Computed values

At the RPBE//rev-vdW-DF2 level, H2(ads) → 2 H(ads) on Cp-covered Mo(110) (2.3 Cp nm⁻²) (surface cell area 1.75 nm²) shows a reverse E_a relative to isolated adsorbed products of 1.02 eV and a transition-state energy referenced to the vapour-phase reactant of -0.06 eV.